Formula & Case & Functional & Remark & Result \\
\hline
wurtzite gallium nitride & niobium atom occupying a gallium lattice site ($\mathrm{Nb_{Ga}}$), energetically preferred configuration in each charge state & HSEsol & not checked against measurements & trap level E$_t$ − E$_v$ (1+/2+) 2.36 eV; pressure coefficient of the (+2/+1) transition level relative to the valence band maximum -3 meV/GPa; d[E$_C$ − ε(+2/+1)]/dP 40 meV/GPa \\
α-quartz silica & arsenic–vacancy defect pair ($\mathrm{As_{Si}}$–$\mathrm{V_{Si}}$), energetically preferred configuration in each charge state & r²SCAN & depends on the cell's size; not checked against measurements & trap level E$_t$ − E$_v$ (0/1+) 1.74 eV; pressure coefficient of the (+1/0) transition level relative to the valence band maximum 18 meV/GPa; d[E$_C$ − ε(+1/0)]/dP 75 meV/GPa \\
argutite (germania) & arsenic atom occupying an oxygen lattice site ($\mathrm{As_{O}}$) & G0W0@r2SCAN + r2SCAN relaxation energies & the host's gap may be too narrow; not converged with the cell's size; not checked against measurements & trap level E$_t$ − E$_v$ (0/1+) 2.97 eV \\